With SCAN, we obtain for monoclinic Ta2O3 (space group C2/c) (remark: doubtful: it includes the strain energy of another functional's geometry) a formation energy per atom of -2.46 eV per atom.
Calculations on tetragonal TiFeNiSi2 (space group I-4m2) with LDA yield a DOS within ~0.2 eV of EF of 0.674 states/eV per atom.
With HSE06, we obtain for Ta3NbN4O4 (space group P1) a computed band gap of 3.02 eV.
With HSE06, we obtain for Ir2Si (space group P-62m) a lowest zone-centre optic mode frequency (negative when imaginary) of -63.87 cm⁻¹.